B3LYP-D4/C-PCM gives the second activated complex in the rupture of the Si–N bond of Si(OH)₃–NH₂ (a cluster mimicking silicon nitride) by OH⁻ in aqueous medium (2 further explicit waters, etchant at 1 mol/L, associative path; at this point: H transfer) a Si-N distance (bond to the leaving group) of 1.871 Å and a magnitude of the imaginary frequency of 1003 cm-1. B3LYP-D4/C-PCM predicts that the third transition state in the aqueous cleavage of the Si-N bond of Si(OH)3-NHSi(NH2)3 (a cluster model of silicon nitride) by HF with H3O⁺ (3 further explicit waters, etchant at 1 mol/L, its parts already together, associative path; at this point: Si-N breaks) has a Si-N distance (bond to the leaving group) of 2.330 Å and a magnitude of the imaginary frequency of 136 cm-1. B3LYP-D4/C-PCM predicts that TS2, H₃O⁺-mediated aqueous hydrolysis of Si-N in the cluster SiF₃-NHSi(NH₂)₃ (silicon nitride model) (3 further explicit waters, etchant at 1 mol/L, associative path; at this point: H transfer) has a Si-N distance (bond to the leaving group) of 1.734 Å and a magnitude of the imaginary frequency of 493 cm-1. B3LYP-D4/C-PCM gives TS2 for Si–N bond cleavage of Si(NH₂)F₂–N(SiH₃)₂ by HF₂⁻/NH₄⁺ in water, a cluster model of Si₃N₄ (3 further explicit waters, etchant at 1 mol/L, its parts already together, associative path; at this point: H transfer) a Si-N distance (bond to the leaving group) of 1.736 Å and a magnitude of the imaginary frequency of 855 cm-1.